DFT results

In the lab, ZnS (P63mc) shows a band gap of 3.91 eV (2H, 2 K, gap at Gamma). According to LDA, hexagonal zinc(II) sulfide (wurtzite starting geometry) has a computed min. direct gap of 2.026 eV.